First-principles data

tetragonal TaGeAs (No. 129) | DFT-PBEsol | volume 16.6 Å3/atom
hexagonal CsPuCO5 (No. 194) | LDA+U | largest atomic spin magnetic moment 2.370 μ_B